When the reaction Si-N + H2 → Si-H + H-N of one molecule with one Si-N bond in a-SiBCN containing 8 at.% H (Si$_{28}$B$_{24}$N$_{54}$C$_8$H$_{10}$ cell) (at one representative 1.77 Å Si–N bond, attacked Si coordinated by 4 N, leaving N by 1 B and 2 Si at 110° and 130° to that bond) is calculated with r²SCAN+rVV10 (remark: this method missed its lab check on reaction energies; the glass is a bond-switching model; other bonds change too; this glass's gap and easiest reactions may be those of defects; the attacked bond doesn't fully break), the free energy of reaction (each gas at 1 bar, 25 °C) is 1.73 eV, the free energy of reaction (each gas at 1 bar, 400 °C) is 2.26 eV and the free energy of reaction (each gas at 1 bar, 900 °C) is 2.99 eV.
We ran r²SCAN+rVV10 on the reaction Si-CH3 + H2 → Si-H + CH4 of one molecule with one Si-CH3 bond in OSG network (SiCOH) of composition Si$_{30}$C$_{10}$O$_{55}$H$_{30}$ with a third as many CH3 groups as silicon atoms (a single typical 1.83 Å bond between the attacked Si (bound to 3 O, 1 C) and the leaving C (bound to 3 H, 1 Si, angles to the bond 109°, 111°, 113°)) (remark: this method missed its lab check on reaction energies; the glass is a bond-switching model) and found that its free energy of reaction (each gas at 1 bar, with the by-product removed to the gas, 25 °C) is 0.09 eV, its free energy of reaction (each gas at 1 bar, with the by-product removed to the gas, 400 °C) is 0.05 eV and its free energy of reaction (each gas at 1 bar, with the by-product removed to the gas, 900 °C) is 0.06 eV.
When the reaction Si-C + H2 → Si-H + H-C of one molecule with one Si-C bond in amorphous SiCN:H with a hydrogen content of 39 at.% (simulation cell Si$_{36}$N$_{22}$C$_{28}$H$_{54}$) (scission of one 1.95 Å bond chosen for its low-lying transition state, with 2 N and 2 C around the attacked silicon and 1 H and 3 Si around the leaving carbon, whose other bonds lie 85°, 108° and 122° from it) is calculated with r²SCAN+rVV10 (remark: this method missed its lab check on reaction energies; the glass is a bond-switching model), the free energy of reaction (each gas at 1 bar, 25 °C) is 0.08 eV, the free energy of reaction (each gas at 1 bar, 400 °C) is 0.59 eV and the free energy of reaction (each gas at 1 bar, 900 °C) is 1.28 eV.
We ran r²SCAN+rVV10 on the reaction Si-O + H2O → Si-OH + H-O of one molecule with one Si-O bond in amorphous SiO2 of ordinary density, built by bond switching (at one 1.61 Å bond picked as typical, with the attacked Si bonded to 4 O, and the leaving O to 2 Si at an angle of 166° to the bond) (remark: this method missed its lab check on reaction energies; the glass is a bond-switching model; other bonds change too; the attacked bond doesn't fully break) and found that its free energy of reaction (each gas at 1 bar, 25 °C) is 0.95 eV, its free energy of reaction (each gas at 1 bar, 400 °C) is 1.58 eV and its free energy of reaction (each gas at 1 bar, 900 °C) is 2.38 eV.
When the reaction Si-CH3 + HF → Si-F + CH4 of one molecule with one Si-CH3 bond in low-k organosilicate glass (SiCOH) with a 2:3 CH3:Si ratio (Si$_{27}$C$_{18}$O$_{45}$H$_{54}$ supercell) (one site picked for a low-lying product, d(Si–C) = 1.84 Å, attacked Si bound to 3 O + 1 C, leaving C to 3 H + 1 Si, ∠Si–C–X = 107°, 112°, 113°) is calculated with r²SCAN+rVV10 (remark: this method missed its lab check on reaction energies; the glass is a bond-switching model), the free energy of reaction (each gas at 1 bar, with the by-product removed to the gas, 25 °C) is -1.73 eV, the free energy of reaction (each gas at 1 bar, with the by-product removed to the gas, 400 °C) is -1.73 eV and the free energy of reaction (each gas at 1 bar, with the by-product removed to the gas, 900 °C) is -1.70 eV.
We ran r²SCAN+rVV10 on the reaction Si-N + HF → Si-F + H-N of one molecule with one Si-N bond in Si$_{52}$N$_{56}$H$_{16}$ supercell representing Si-rich amorphous SiN:H with 13 at% H (attack at Si bearing 1 H and 3 N, one 1.71 Å bond chosen as representative, leaving N attached to 3 Si with its other bonds 115° and 118° from it) (remark: this method missed its lab check on reaction energies; the glass is a bond-switching model; the attacked bond doesn't fully break) and found that its free energy of reaction (each gas at 1 bar, 25 °C) is 1.32 eV, its free energy of reaction (each gas at 1 bar, 400 °C) is 1.93 eV and its free energy of reaction (each gas at 1 bar, 900 °C) is 2.72 eV.
When the reaction Si-O + HCl → Si-Cl + H-O of one molecule with one Si-O bond in PSG with a 1:8 P:Si atomic ratio (modeled as Si$_{32}$P$_4$O$_{74}$) (attack on Si bonded to 4 O, cleaving one typical 1.63 Å bond to O that bridges 2 Si at 156°) is calculated with r²SCAN+rVV10 (remark: this method missed its lab check on reaction energies; the glass is a bond-switching model), the free energy of reaction (each gas at 1 bar, 25 °C) is 1.19 eV, the free energy of reaction (each gas at 1 bar, 400 °C) is 1.77 eV and the free energy of reaction (each gas at 1 bar, 900 °C) is 2.50 eV.
When the reaction Si-H + NH3 → Si-NH2 + H2 of one molecule with one Si-H bond in amorphous SiCN:H with a hydrogen content of 21 at.% (simulation cell Si$_{46}$N$_{32}$C$_{26}$H$_{28}$) (attack at Si with 1 H, 2 N and 1 C nearest neighbors, breaking a typical 1.47 Å bond to H, itself attached to 1 Si) is calculated with r²SCAN+rVV10 (remark: this method missed its lab check on reaction energies; the glass is a bond-switching model; this glass's gap and easiest reactions may be those of defects), the free energy of reaction (each gas at 1 bar, with the by-product removed to the gas, 25 °C) is 0.07 eV, the free energy of reaction (each gas at 1 bar, with the by-product removed to the gas, 400 °C) is 0.22 eV and the free energy of reaction (each gas at 1 bar, with the by-product removed to the gas, 900 °C) is 0.37 eV.